First-principles data

Within LAK on r2SCAN geometries, a Ga atom (bonded to 5 O; 3.96 Å from the defect) (the lower in coupling of 2 such) at an O vacancy (charge +2; the missing O was bonded to 4 In; nearest metals In at 2.2 Å, In at 2.4 Å, In at 2.6 Å, In at 2.7 Å and In at 3.5 Å) in amorphous In-Ga oxide (In:Ga = 2:1) (remark: such values missed their lab check; a learned potential made the glass) is found to have a ⁷¹Ga NMR quadrupolar coupling parameter C_Q of -28.1 MHz.
A Ga atom (bonded to 4 O; 3.83 Å from the defect) at interstitial H (charge +1; as a hydroxyl; nearest metals In at 2.4 Å, Ga at 2.4 Å, Ga at 2.5 Å, In at 2.6 Å and In at 3.8 Å) in amorphous In-Ga oxide (In:Ga = 1:1) was studied in HSE06 on r2SCAN geometries (remark: such values missed their lab check; a learned potential made the glass), where its ⁷¹Ga NMR quadrupolar coupling parameter C_Q equals 17.3 MHz.